r2SCAN+rVV10 predicts that the etch step (*O)2SiF2 + CF4(g) → (*O)SiF3 + *OCF3 (CF4 breaking the Si-O back bond; once the site has reacted with 1 HF) on amorphous SiO2 with 4.1 OH per nm² (at the Si that starts bonded to F at 1.57, F at 1.58, O at 1.60 and O at 1.61 Å, whose 1.61 Å bond breaks, 1.45 nm² cell) (remark: one patch of a glass that a learned potential made; one site of one small amorphous model; the surface is metastable, as it has a lower form; charges from the smooth valence density) has a total Bader charge of the gas-derived atoms at the transition state of 0.00 e and a total QTAIM charge of the gas-derived atoms with the reaction products adsorbed of -0.27 e.